DFT results

Ta6WIr5 in Cmmm
functional: HISS
N(E) within ~0.4 eV of EF: 0.599 states/eV per atom

aluminum monotelluride (AlTe) in Fm-3m
functional: MN15-L
N(E) within ~0.4 eV of EF: 0.417 states/eV per atom

Hf2CrCd in P4/mmm
functional: r2SCAN+rVV10
N(E) within ~0.4 eV of EF: 0.879 states/eV per atom

Ba2Ag4Zn2SiGe in Pmn21, 2 + 2 superlattice
functional: M11-L
N(E) within ~0.4 eV of EF: 0.368 states/eV per atom

FeCo2Ni2Pt in Amm2, 1 + 1 superlattice
functional: r²SCAN
N(E) within ~0.4 eV of EF: 0.775 states/eV per atom
spin polarisation near the Fermi level: -60.79 %
largest atomic spin magnetic moment: 3.001 μB

ZrTiMn2Co2Ga2 in P-4m2, 1 + 1 superlattice
functional: optB88-vdW
N(E) within ~0.4 eV of EF: 1.060 states/eV per atom
spin polarisation near the Fermi level: -60.19 %
largest atomic spin magnetic moment: 0.912 μB

TiNi2Al2 in R3m
functional: optPBE-vdW
N(E) within ~0.4 eV of EF: 0.768 states/eV per atom

IrIn2Sn2 in P4/nbm, 2 + 2 superlattice
functional: r²SCAN
N(E) within ~0.4 eV of EF: 0.426 states/eV per atom